When RbMgH3 [Pm-3m] is calculated with r2SCAN, the magnetic moment per atom is 0.00 μB/atom.